Simulation summary

Crystal	Space group	System	Method	Remark	⁷⁵As isotropic hyperfine coupling constant a_iso [MHz]	Axial component T of the As-75 hyperfine tensor (A∥ = a_iso + 2T) [MHz]
zinc-blende GaAs	F-43m	S on As's site next to a vacancy of Ga, charge 0, spin 1, about Cs symmetry, nucleus: As with 4 Ga at 2.45 to 2.47 Å, 4.07 Å from the atom with the most spin, mean of 2 alike	DD-PBE0 on HSE06 geometries	the ground state is unsure; the isotropic part lacks core polarization	5.44	8.09